Calculated properties

compound	system	theory	remark	quadrupole coupling C_Q of ⁶⁷Zn [MHz]
InGaZnO4 in a low-density amorphous state at 5.24 g/cm³	Zn atom (bonded to 4 O; 3.52 Å from the defect) at an O vacancy holding one H (charge +1; as H on metal; the missing O was bonded to 1 In, 2 Ga and 1 Zn; nearest metals Ga at 2.0 Å, Ga at 2.0 Å, Zn at 2.1 Å, In at 2.4 Å and Zn at 3.7 Å)	HSE06 on r²SCAN geometries	such values missed their lab check; a learned potential made the glass; the structure isn't a minimum in HSE06	19.8